When MgO (space group Fm-3m, No. 225) (fully relaxed (001)[110] shear deformation) is calculated with r2SCAN, the bond distance r_Mg–O (bond with the largest elongation, shear strain 0%) is 2.098 Å, the bond distance r_Mg–O (bond with the largest elongation, shear strain 1.4%) is 2.098 Å, the bond distance r_Mg–O (bond with the largest elongation, shear strain 3.5%) is 2.101 Å, the bond distance r_Mg–O (bond with the largest elongation, shear strain 7%) is 2.111 Å, the bond distance r_Mg–O (bond with the largest elongation, shear strain 10.5%) is 2.128 Å and the bond distance r_Mg–O (bond with the largest elongation, shear strain 14%) is 2.153 Å.